Simulation summary

RuIr (10-10) [P-3m1], thickness t = 7.0 Å by WC => work function φ 5.25 eV
NbV3Te8 [R-3m], two-dimensional crystal, number of layers: 2 by BEEF-vdW (remark: doubtful: the cells may differ in a second way, such as a distortion that only some of them made, so their differences needn't come from the stated change) => work function φ 5.03 eV
Ag2CrO2 (10-10) [P-3m1], thickness t = 7.6 Å by HSE12s (remark: doubtful: this k-mesh is coarse for a metal) => work function φ 4.94 eV
NbW2MoS8 [Pm], sheet, 2 layers by HSE06+D3(BJ) => work function φ 6.11 eV
AuAsTe, (010) film, about 8 Å thick (on the ordered crystal's own axes), with P for the outermost As by DFT (LDA) => work function φ 4.86 eV
Y3Pt2AgIn3 (10-10) [P-62m], thickness t = 6.7 Å by hybrid DFT (HSE06) => work function φ 3.38 eV
CaMgBi (100) [I4/mmm], thickness t = 9.0 Å by DFT (r2SCAN) => work function φ 3.66 eV
PtAl4Ge (101) [P4/mmm], thickness t = 6.9 Å by DFT (r2SCAN) => work function φ 3.89 eV